First-principles data

## [MoOF(OH)3(H2O)]⁻ in aqueous solution, distorted octahedral geometry, doublet spin state
ωB97M-V/SMD//B3LYP-D4 with no outer waters results
Mo spin population: 0.97